Computed values

Task: estimate the LAK on r2SCAN geometries result for an O atom (bonded to 1 Ga and 3 Zn; 2.96 Å from the defect) at interstitial H (charge -1; as H on metal; nearest metals Zn at 1.6 Å, Ga at 2.4 Å, Ga at 2.6 Å, Zn at 3.3 Å and Zn at 3.4 Å) in amorphous InGaZnO4 cooled from the melt at 270 K/ps (remark: such values missed their lab check; a learned potential made the glass; usually not the lowest form at this charge; includes a lasting rearrangement of the glass).
Answer: NQCC C_Q for ¹⁷O -2.56 MHz